A (101) slab of Mn4Co5Ga (space group P4/mmm) was studied in DFT-r2SCAN, where its surface energy γ equals 2.2 J m-2. Ti2Ni-type Mg2Pd was studied in DFT-r2SCAN, where its incompressibility equals 75 GPa. zinc-blende MgSe (space group F-43m) was studied in DFT-HSE06, where its volume equals 26 Å3/atom. beta-Al2TiO5 (space group Cmcm) was studied in G0W0@r²SCAN, where its calculated Eg^dir (G0W0+SOC) equals 5.96 eV and its calculated offset of the smallest direct gap above the band gap in G0W0 with SOC equals 0.23 eV. ZnBeO2 (space group I-42d) (temperature: 300, mass of: Be, mass: 24.3) was studied in Boltzmann equation in r²SCAN, with Be's mass set to 24.3, where its coherence fraction κC/(κP + κC) at 300 K from r2SCAN BTE calculations with one element's mass modified equals 1.00 %, its four-phonon contribution to the total scattering rate of heat-carrying phonons at 300 K with one element's mass modified (BTE, r2SCAN) equals 4.0 %, its mean free path Λ50 at which the normalized cumulative κ_lat reaches 0.5 (r²SCAN BTE, one element's mass modified, T = 300 K) equals 143.8 nm, its r2SCAN phonon thermal conductivity in the a direction at 300 K from Boltzmann transport theory with one element's mass artificially altered equals 27.94 W m-1 K-1, its κL along b at 300 K (r2SCAN, phonon BTE, modified mass for one element) equals 27.94 W m-1 K-1 and its phonon thermal conductivity in the c direction at 300 K from the BTE with r2SCAN force constants and one element assigned a different mass equals 22.03 W m-1 K-1. CuPN2 (space group I-42d) was studied in rev-vdW-DF2, where its magnetic moment equals 0.0 μ_B/atom. In experiments on MgO (phase not stated), the surface energy is 1.2 J/m² (single crystal, 77 K, approximate mean effective surface energy to initiate cleavage, pre-cracked and tested at -196 C, double-cantilever beam cleavage). Within DFT-r2SCAN, the (11-20) surface of wurtzite MgO (space group P63mc) is found to have a surface energy γ of 1.6 J m-2. Within DFT-r2SCAN, Mg2Hg2OF6 (space group Fd-3m) is found to have a magnetic moment of 0.0 μ_B/atom.